Calculations on a Ga atom (neighbours O at 1.79, 1.85, 1.89 and 1.92 Å; nearest metal Zn at 2.82 Å; 4.07 Å from the defect) at an O vacancy holding one H (charge 0; as H on metal; the missing O was bonded to 1 In, 1 Ga and 1 Zn; nearest metals Zn at 1.7 Å, In at 2.0 Å, Ga at 2.4 Å, Ga at 3.4 Å and Ga at 3.6 Å) in amorphous InGaZnO4 quenched at 3 K/ps with HSE06 on r2SCAN geometries (remark: a learned potential made the glass; this form is never the stable one in HSE06) yield a net s spin on the atom (in its PAW sphere) of 0.002 electrons, a net p spin on the atom (in its PAW sphere) of 0.002 electrons and a net d spin on the atom (in its PAW sphere) of 0.001 electrons.
Calculations on an In atom (neighbours O at 2.11, 2.20, 2.20, 2.23, 2.24 and 2.33 Å; nearest metal Ga at 3.26 Å; 4.68 Å from the defect) at an O vacancy (charge +1; the missing O was bonded to 1 In, 2 Ga and 1 Zn; nearest metals In at 2.1 Å, Ga at 2.4 Å, Zn at 2.6 Å, Ga at 2.8 Å and Zn at 3.2 Å) in amorphous In-Ga-Zn oxide (In:Ga:Zn = 1:4:1) with HSE06 on r2SCAN geometries (remark: a learned potential made the glass; this form is never the stable one in HSE06) yield a net s spin on the atom (in its PAW sphere) of 0.003 electrons, a net p spin on the atom (in its PAW sphere) of 0.000 electrons and a net d spin on the atom (in its PAW sphere) of 0.000 electrons.
Calculations on a Ga atom (neighbours O at 1.89 and 1.92 Å; H at 1.58 Å; nearest metal Ga at 3.03 Å; 1.2 Å from the defect) with the most spin in its sphere at an O vacancy holding one H (charge 0; as H on metal; the missing O was bonded to 2 Ga; nearest metals Ga at 1.2 Å, Ga at 2.2 Å, Ga at 3.2 Å, Ga at 3.5 Å and Ga at 3.5 Å) in amorphous form of Ga2O3 with HSE06 on r2SCAN geometries (remark: a learned potential made the glass; this form is never the stable one in HSE06) yield a net s spin on the atom (in its PAW sphere) of 0.080 electrons, a net p spin on the atom (in its PAW sphere) of 0.157 electrons and a net d spin on the atom (in its PAW sphere) of 0.007 electrons.
Calculations on a Ga atom (neighbours O at 1.78, 1.85, 1.89 and 1.89 Å; nearest metal Zn at 3.06 Å; 3.43 Å from the defect) at an O vacancy holding one H (charge 0; as H on metal; the missing O was bonded to 2 Ga and 2 Zn; nearest metals Zn at 1.8 Å, Zn at 2.2 Å, Ga at 2.7 Å, Ga at 3.1 Å and Ga at 3.4 Å) in amorphous In-Ga-Zn oxide (In:Ga:Zn = 1:3:6) with LAK on r2SCAN geometries (remark: a learned potential made the glass; this form is never the stable one in HSE06) yield a net s spin on the atom (in its PAW sphere) of 0.002 electrons, a net p spin on the atom (in its PAW sphere) of 0.002 electrons and a net d spin on the atom (in its PAW sphere) of 0.001 electrons.
Calculations on an O atom (neighbours Ga at 1.85 Å (which has 4 O), Ga at 1.88 Å (5 O), In at 2.18 Å (5 O); 2.32 Å from the defect) at interstitial H (charge 0; as H on metal; nearest metals In at 2.2 Å, Ga at 2.7 Å, Ga at 2.9 Å, Zn at 3.0 Å and Zn at 3.0 Å) in amorphous mixed oxide of indium, gallium and zinc in the atomic proportions 1:3:2 with HSE06 on r2SCAN geometries (remark: a learned potential made the glass; this form is never the stable one in HSE06) yield a net s spin on the atom (in its PAW sphere) of 0.003 electrons and a net p spin on the atom (in its PAW sphere) of 0.060 electrons.
With r²SCAN, we obtain for an O atom (neighbours Ga at 1.88 Å (which has 4 O), Ga at 1.88 Å (3 O), Ga at 1.97 Å (5 O); 2.94 Å from the defect) at an O vacancy (charge +1; the missing O was bonded to 1 In and 2 Ga; nearest metals Ga at 1.8 Å, Ga at 2.0 Å, In at 2.1 Å, Ga at 3.6 Å and Ga at 3.6 Å) in amorphous In-Ga-O with In:Ga = 1:5 (remark: a learned potential made the glass; this form is never the stable one in HSE06) a net s spin on the atom (in its PAW sphere) of 0.005 electrons and a net p spin on the atom (in its PAW sphere) of 0.047 electrons.
Calculations on an In atom (neighbours O at 2.06, 2.12, 2.16, 2.19 and 2.20 Å; nearest metal Ga at 2.90 Å; 4.35 Å from the defect) at an O vacancy (charge +1; the missing O was bonded to 2 In and 1 Ga; nearest metals Ga at 1.8 Å, In at 2.2 Å, In at 2.6 Å, In at 3.2 Å and In at 3.4 Å) in amorphous In-Ga-O with In:Ga = 2:1 with HSE06 on r2SCAN geometries (remark: a learned potential made the glass; it may ionize in a larger cell; this form is never the stable one in HSE06) yield a net s spin on the atom (in its PAW sphere) of 0.005 electrons, a net p spin on the atom (in its PAW sphere) of 0.002 electrons and a net d spin on the atom (in its PAW sphere) of 0.000 electrons.
Calculations on a Zn atom (neighbours O at 1.90, 1.97 and 1.99 Å; nearest metal Zn at 2.90 Å; 1.99 Å from the defect) with the most spin in its sphere at an O vacancy (charge +1; the missing O was bonded to 4 Zn; nearest metals Zn at 2.0 Å, Zn at 2.0 Å, Zn at 2.1 Å, Zn at 2.2 Å and Zn at 2.8 Å) in amorphous Ga-Zn-O with Ga:Zn = 1:5 with LAK on r2SCAN geometries (remark: a learned potential made the glass; it may ionize in a larger cell; this form is never the stable one in HSE06) yield a net s spin on the atom (in its PAW sphere) of 0.031 electrons, a net p spin on the atom (in its PAW sphere) of 0.026 electrons and a net d spin on the atom (in its PAW sphere) of 0.007 electrons.